crystal & space group & system & method & remark & result \\
\hline
gaseous NiCl2(OMe2) & - & name: dichloro(dimethyl ether)nickel & G0W0@ωB97X-D3(BJ)//ωB97X-D3(BJ) & not checked against measurements & ionization energy of occupied level 31, counted from the highest, degenerate levels grouped 22.8 eV; ionization energy of occupied level 32, counted from the highest, degenerate levels grouped 24.0 eV; ionization energy of occupied level 33, counted from the highest, degenerate levels grouped 24.2 eV; ionization energy of occupied level 34, counted from the highest, degenerate levels grouped 24.2 eV; ionization energy of occupied level 35, counted from the highest, degenerate levels grouped 24.5 eV; ionization energy of occupied level 36, counted from the highest, degenerate levels grouped 33.6 eV \\
interstitial C at the Σ5 (310)[001] symmetric tilt grain boundary in bcc Mo & - & one C atom per 0.31 nm² of boundary, pulled along its normal at 0 K with the lateral lattice held, 52-site bicrystal 5.2 Å across at its narrowest with boundaries 13 Å apart, strain counted from the clean bicrystal's length, tension positive & DFT-r2SCAN & - & normal stress at 0% elongation -3.3 GPa; normal stress at 3% elongation 9.4 GPa; normal stress at 6% elongation 19.6 GPa; normal stress at 9% elongation 27.4 GPa; normal stress at 12% elongation 32.7 GPa; normal stress at 12.75% elongation 33.6 GPa \\
cubic Zr3Al & Pm-3m & randomly distributed Zr_Al substitutional defects, concentration 23% on the aluminum sublattice, 5.8 per 100 sites overall & DFT-PBEsol & - & atomic RMSD from ideal lattice sites 0.06 angstrom; largest principal strain against the equal-volume perfect lattice in any cell, good to 2 points 0.5 % \\
theta-alumina & C2/m & interstitial Pd diffusion, path: the lowest for long-range travel along one line, charge +2 & DFT-r2SCAN & not checked against measurements & migration barrier Em 1.03 eV \\
the reaction Pt(CH3)3(Cp)* → Pt(cyclo[CCHCHCHCH])(CH3)3* + H* on Si-terminated PtSi(011) (axes b < a < c) precovered with 2.5 H per nm² & - & 1.58 nm² cell & harmonic transition-state theory on RPBE//rev-vdW-DF2 & may be too fast, as any rise to the separated fragments isn't counted; the reactant is unbound in this method, so this means little & log10(kf/s⁻¹) at 200 °C 4.3; log10(kf/s⁻¹) at 300 °C 5.7; log10(kf/s⁻¹) at 400 °C 6.7 \\
a-InGaZnO (In:Ga:Zn = 1:4:1) & - & In atom (bonded to 4 O at 2.04 to 2.14 Å), pristine, quenched model 8 & DFT-r2SCAN & such values missed their lab check, which had only other elements; a learned potential made the glass & ¹¹⁵In quadrupolar coupling constant C_Q -208 MHz; electric-field-gradient (EFG) asymmetry η 0.85 \\
adsorbate-free Ir (111) facet & - & Cl atom (bonded to 3 Ir of the surface) of the adsorbed product of the step TiCl4 → TiCl3* + Cl*, θ = 0.98 nm⁻² & PBEsol ΔSCF on r2SCAN+rVV10 geometries & not checked against measurements; the product may have lower forms & Cl 2p3/2 binding energy shift relative to Cl bonded to Ti in gas-phase TiCl4 (work function of the adsorbate-free surface added) -1.51 eV \\
rhombohedral lanthanum aluminate & R-3c & pair made of N on the O site and Hf on the Al site, net charge +2 e & DFT-r2SCAN & such values missed their lab check & initial-state O 1s core-level binding energy shift relative to the pristine crystal for an atom 3.4 Å from the defect center 0.45 eV; initial-state O 1s core-level binding energy shift relative to the pristine crystal for an atom 3.5 Å from the defect center 0.15 eV; initial-state O 1s core-level binding energy shift relative to the pristine crystal for an atom 3.6 Å from the defect center 0.14 eV; initial-state O 1s core-level binding energy shift relative to the pristine crystal for an atom 4.6 Å from the defect center 0.46 eV; initial-state O 1s core-level binding energy shift relative to the pristine crystal for an atom 5.6 Å from the defect center 0.45 eV \\
solid Fe(C7H7O2)(C5H5) (C7H7O2 has SMILES COC([O-])=C1C=CC=C1) & - & crystal of discrete molecules packed in P21/c, 8 f.u. in the primitive cell & rev-vdW-DF2 & this method missed its lab check on differences between like compounds; this functional's sublimation energies depend on the pseudopotentials & sublimation energy at 0 K without ZPE 105.1 kJ mol⁻¹; heat of sublimation at 298 K (approximated as static energy − 2RT) 100.1 kJ mol⁻¹; cohesive energy of the crystal relative to unrelaxed molecules 108.4 kJ mol⁻¹; energy change on relaxing an isolated molecule from its crystal geometry -3.4 kJ mol⁻¹ \\
α-cristobalite SiO2(101) with 4.9 single silanols per nm² & - & reaction O-SiH(NMe2)2* + OH → O-SiH(NMe2)(OH)* + NMe2 (ligand's substitution by a radical; following O-H* + SiH(NMe2)3 → O-SiH(NMe2)2* + HNMe2; the grafted Si is bonded to one O of the surface), 1.63 nm² cell & transition-state theory on HSE06-D3(BJ)//r2SCAN+rVV10 & not checked against measurements; a higher saddle may lie on the way; an electron probably moves, or a bond changes, on adsorption; the products lie above the transition state; the surface has already gained unpaired spins & log10 surface reaction rate constant (s⁻¹, from the adsorbed state, 100 °C) 9.9; log10 surface reaction rate constant (s⁻¹, from the adsorbed state, 200 °C) 10.6; log10 surface reaction rate constant (s⁻¹, from the adsorbed state, 300 °C) 11.1; log10 surface reaction rate constant (s⁻¹, from the adsorbed state, 400 °C) 11.4 \\
non-crystalline Ru54W36N10 & - & quenched from the melt & DFT-PBEsol & not fully relaxed; a learned potential made the glass & density of states at the Fermi level 0.77 states/(eV atom) \\
cubic yttrium oxide & - & Cl on the O site, charge 0, spin 1/2, about C1 symmetry, nucleus: Y with 6 O at 2.23 to 2.37 Å, 3.54 Å from the atom with the most spin & PBEsol on HSE06 geometries & - & Voronoi atomic spin population ρ 0.132 electrons \\
a-InGaZnO (In:Ga:Zn = 4:1:1) & - & O atom (bonded to 1 In, 2 Ga and 1 Zn; 3.97 Å from the defect) at interstitial H (charge +1; as a hydroxyl; nearest metals In at 2.5 Å, Zn at 2.5 Å, In at 2.6 Å, In at 2.8 Å and In at 3.0 Å) & LAK on r2SCAN geometries & such values missed their lab check; a learned potential made the glass & nuclear quadrupole coupling constant C_Q of ¹⁷O -2.63 MHz \\
SiGe (F-43m) with V replacing 1.56% of the Si atoms (3.7×10²⁰ cm⁻³) & - & ordered alloy supercell, periodic charge-neutral doping, pristine r2SCAN lattice constants, SOC not included & LAK on r2SCAN geometries & not checked against measurements & average energy of the majority-spin V d states in the valence band relative to the VB edge -0.48 eV; bottom of the majority-spin V d level in the valence band (above the valence band edge) -1.14 eV; upper edge of the V d states within the valence band in the majority-spin channel, referred to the VBM -0.25 eV; filling fraction of the majority-spin V d level lying in the VB 100 %; share on V of the majority-spin V d level in the valence band 55 % \\
GaN (gallium nitride) & - & pair made of Zn on the Ga site and Zn on the Ga site, q = -1, S = 1/2, approximate Cs symmetry & r2SCAN on HSE06 geometries & - & net spin magnetization summed over all Ga sites -0.01 electrons; net spin magnetization summed over all N sites 0.93 electrons; net spin magnetization summed over all Zn sites 0.08 electrons \\
amorphous In-Zn oxide (In:Zn = 5:1) & - & O atom (bonded to 4 In; 3.00 Å from the defect) at interstitial H (charge -1; as a hydroxyl; nearest metals Zn at 2.5 Å, Zn at 2.7 Å, In at 2.8 Å, In at 2.8 Å and In at 2.9 Å) & DFT-r2SCAN & such values missed their lab check; a learned potential made the glass; it may ionize in a larger cell; metals trap two of the electrons, and in HSE06 such forms are almost never as stable as charge +1; the sign means little, as η is near 1 & nuclear quadrupole coupling constant C_Q of ¹⁷O 1.96 MHz; electric-field-gradient (EFG) asymmetry η 0.94 \\
rock salt AlN with Mg on 25% of the cation sites and Ge on 25% of the cation sites & - & stress-free, one quasi-random Al24Mg12Ge12N48 cell & r2SCAN+rVV10 & - & effective coordination number of N 5.8; d_mean(N), bond length 2.054 angstrom \\
zircon-type hafnium silicate & - & pair made of P on the Si site and B on the Si site, charge -1, spin 1/2, about C1 symmetry, nucleus: O with 1 P at 1.68 Å and 2 Hf at 2.11 to 2.14 Å, 1.68 Å from the atom with the most spin & r2SCAN on HSE06 geometries & this charge is never the stable one; in a test radical the isotropic part was over 25% off the all-electron value & ¹⁷O hyperfine coupling (Axx + Ayy + Azz)/3 -154 MHz; ¹⁷O anisotropic hfi parameter (A∥ − a)/2 -26.4 MHz \\
GaP (gallium phosphide) & - & Tc on the Ga site, lowest-energy structure taken separately for each charge & DD-r2SCAN & not checked against measurements & relaxation volume at charge +1, Fermi level at the top of the valence band 0.2 Å^3; V_rel (q = +1, EF = CBM) -2.7 Å^3; formation energy shift per percent of tensile biaxial (001) strain, q = +1, at EF = EV -1 meV/%; dE_f/dε (uniaxial stress ∥ [110], tensile ε > 0, q = +1, EF = E_VBM) -1 meV/% \\
a (111) superlattice of perovskite BaTiO3 and BaZrO3 & - & 2 and 2 cation planes in turn, stress-free, space group Cm, pseudocubic axes a ≤ b ≤ c, single domain at 0 K and fixed strain & r2SCAN+rVV10 with PBEsol's Born charges and ε∞ & this method missed its lab check; functionals disagree on whether it's polar; the cell is polar, so this may be a frozen ferroelectric's response & minimum principal static relative permittivity 88.7; middle eigenvalue of ε_static 123; largest principal zero-frequency dielectric constant 550 \\
(111)-oriented TiN with one NH on every N site of the next growth layer & - & reacted NF3 (split into F2HN (with H from the slab, with no bond to the surface) and F (on Ti)), θ = 1.08 nm⁻² & r2SCAN on r2SCAN+rVV10 geometries & an idealized termination; other products may be lower & work function of the adsorbate-covered surface 4.01 eV \\
gas-phase reaction Sn(C5Me5)2 → Sn(C5Me5) + C5Me5 & - & - & a collision-limit estimate on ωB97M(2)//PBE0-D3(BJ) & not checked against measurements & log10 of an upper bound on the high-pressure rate constant in s⁻¹ at 200 °C -8.2; log10 of an upper bound on the high-pressure rate constant in s⁻¹ at 300 °C -3.3; log10 of an upper bound on the high-pressure rate constant in s⁻¹ at 400 °C 0.2 \\
a-Ga-Zn-O (cation ratio Ga:Zn = 1:5) & - & Ga atom (bonded to 4 O; 3.21 Å from the defect) at interstitial H (charge +1; as a hydroxyl; nearest metals Zn at 2.4 Å, Zn at 2.5 Å, Zn at 2.5 Å, Zn at 2.6 Å and Zn at 2.8 Å) & HSE06 on r2SCAN geometries & such values missed their lab check; a learned potential made the glass; includes a lasting rearrangement of the glass & ⁷¹Ga quadrupolar coupling constant C_Q -16.9 MHz \\
O vacancy with added NH near the interface of SiO2 on Si(001) (model 2) & - & in the amorphous SiO2, 1.4 Å away from interface 1 & DFT-r2SCAN & one site in one model; not checked against measurements & passivation reaction energy (negative if exothermic) exchanging atoms with N2 molecules and H2 molecules at a Fermi level at mid-gap of Si -2.37 eV; reaction energy for defect + NH3 → passivated defect + H2 (negative if exothermic), Fermi level at midgap of Si -1.38 eV \\
HCl-assisted H2O2 oxidation of the Si–H bond in Si(SiH3)2F-H in water (Si cluster model) & - & nonconcerted oxidation, 3 additional explicit H₂O, 1 M preformed etchant complex & ωB97M-V/SMD//B3LYP-D4 & this method missed its lab check; the change with temperature is unreliable & free energy of activation ΔG_act (80 °C, max. rise from reactants or any prior minimum) 124.8 kJ mol⁻¹; log10 of the Eyring rate constant per bond (s⁻¹) at 80 °C and 1 M preassociated etchant -5.6 \\
amorphous La2Si2O7 & - & one Kr atom & transition-state theory on PBE0-D3(BJ) on r2SCAN+rVV10 geometries & not checked against measurements; a learned potential made the glass; uncertain by an order of magnitude or more; a real film may be far more permeable; in some cells a lower path may be missing, or the top is approximate, as no saddle converged, or what the saddle joins is unconfirmed, or one of the path's saddles is unconfirmed, so the barrier may be too low, or the energy may include a settling of the glass, or the gas only turns or shifts at the saddle & log10 of the permeability coefficient in mol/(m·s·Pa) at infinite dilution and 25 °C, median over 5 simulation cells -72.9; log10 of the permeability coefficient in mol/(m·s·Pa) at infinite dilution and 200 °C, median over 5 simulation cells -51.3; log10 of the permeability coefficient in mol/(m·s·Pa) at infinite dilution and 400 °C, median over 5 simulation cells -40.4; log10 of the permeability coefficient in mol/(m·s·Pa) at infinite dilution and 900 °C, median over 5 simulation cells -29.3 \\
CaTiO3 in the perovskite structure with 1 Ba and 1 Zr substituting for Ca and Ti, respectively, per 8 f.u. & - & space group P1, single quasi-random configuration, relaxed stress-free cell & r2SCAN+rVV10 & not checked against measurements & average bond length at the Zr sites 2.068 angstrom; shortest Zr–X bond (X = any bonded atom) 2.020 angstrom; effective coordination number of Zr 5.9; largest deviation of Zr from its ideal lattice site 0.12 angstrom; largest deviation of O from its ideal lattice site 0.52 angstrom \\
O interstitial near the amorphous Al2O3/amorphous InGa3Zn2O8 interface & - & a-Al2O3 side, 5.4 Å from interface 1, nearest neighbors 1 Al and 1 O (q = 0), 3 Al (q = -2) & DFT-HSE06 & one site in one model; shallow levels aren't counted & stable charge state at the VBM of amorphous InGa3Zn2O8 0.00 e; equilibrium charge state at EF = EC in a-InGa3Zn2O8 -2 e \\
cubic RuAl (ruthenium aluminide) & Pm-3m & Rh on the Ru site & optB86b-vdW on r2SCAN geometries & not checked against measurements & Rh impurity formation energy, referenced to bulk Rh and bulk Ru -1.02 eV \\
rock salt GaN with Mg on 8.33% of the cation sites and Ge on 8.33% of the cation sites & - & stress-free, one quasi-random Ga40Mg4Ge4N48 cell & r2SCAN+rVV10 & - & average QTAIM atomic charge of Ga 1.75 e; average QTAIM atomic charge of Ge 2.12 e; average QTAIM atomic charge of Mg 1.73 e; average QTAIM atomic charge of N -1.78 e \\
zircon-type ZrSiO4 & - & Se on the O site & G₀W₀@r2SCAN + r2SCAN relaxation energies & an unsure finite-size correction; a charge may not be stable; the host's gap may be too narrow; not converged with the cell's size; not checked against measurements & transition level ε(+5/+6) measured from the VBM 1.27 eV; transition level ε(+4/+5) measured from the VBM 1.30 eV \\
isolated Nb adatom at the B-type step (triangular microfacet) on Pd(111) & - & - & transition-state theory on RPBE with PBEsol's prefactor & the same calculation in r2SCAN+rVV10 missed its lab check on barriers; the adatom is metastable, as it's lower once it enters or rearranges the surface; the slab's magnetism may be an artefact; the prefactor is assumed, and may be tenfold off & Γ_edge per path for hops along the step foot at 25 °C 7.7e+08 s⁻¹; Γ_edge per path for hops along the step foot at 100 °C 4.3e+09 s⁻¹; Γ_edge per path for hops along the step foot at 250 °C 3e+10 s⁻¹; Γ_edge per path for hops along the step foot at 400 °C 9e+10 s⁻¹ \\